Simulation summary

Within AM05+SOC, PbSnO3 (lead tin oxide) (space group R-3c) (under an applied pressure of 6 GPa) (remark: doubtful: it includes the strain energy of another functional's geometry) is found to have an enthalpy relative to the Fd-3m phase of -147.3 meV per atom.